Formula, Space group, Method, Energy difference between the n-type and p-type doping limits [eV]
hexagonal BaTiO3, P63/mmc, "derived from HSE06, and from the study of doping limits (r2SCAN, against HSE06's band edges)", 2.81
LiCaAs, Pnma, "derived from HSE06, and from the study of doping limits (r2SCAN, against HSE06's band edges)", 2.86
Ag2CdSiS4, Pmn21, "derived from HSE06, and from the study of doping limits (r2SCAN+rVV10, against HSE06's band edges)", 1.07
CsDyCdTe3, Cmcm, "derived from HSE06, and from the study of doping limits (r2SCAN+rVV10, against HSE06's band edges)", 2.01
BeGeAsP, Cc, "derived from HSE06, and from the study of doping limits (r2SCAN, against HSE06's band edges)", 1.58
AgZnGaTe3, C222, "derived from HSE06, and from the study of doping limits (r2SCAN+rVV10, against HSE06's band edges)", 0.55
In3AlSb4, P-43m, "derived from HSE06, and from the study of doping limits (r2SCAN+rVV10, against HSE06's band edges)", 1.76
ordered Ga0.75Al0.25N, Cm, "derived from HSE06, and from the study of doping limits (r2SCAN, against HSE06's band edges)", 4.25
ordered Mg0.5Zn0.5S, Pna2_1, "derived from HSE06, and from the study of doping limits (r2SCAN, against HSE06's band edges)", 3.65
AgCd2AlSe4, I-42m, "derived from HSE06, and from the study of doping limits (r2SCAN, against HSE06's band edges)", 1.06
Mg2In2Te5, P-3m1, "derived from HSE06, and from the study of doping limits (r2SCAN+rVV10, against HSE06's band edges)", 0.46
stannite-type CuZn2InS4, -, "derived from HSE06, and from the study of doping limits (r2SCAN, against HSE06's band edges)", 1.20
β-NaFeO2-type magnesium silicon nitride, -, "derived from HSE06, and from the study of doping limits (r2SCAN+rVV10, against HSE06's band edges)", 4.13
Cu2Al2Te3Se, C2, "derived from HSE06, and from the study of doping limits (r2SCAN+rVV10, against HSE06's band edges)", 1.06
gallium antimonate, Cmmm, "derived from HSE06, and from the study of doping limits (r2SCAN, against HSE06's band edges)", 1.92
pyrite-type magnesium ditelluride, -, "derived from HSE06, and from the study of doping limits (r2SCAN, against HSE06's band edges)", 1.34